Simulation summary

According to DFT-PBEsol, Sc2Te2O6ClF (Pm) has a bulk modulus of 40 GPa.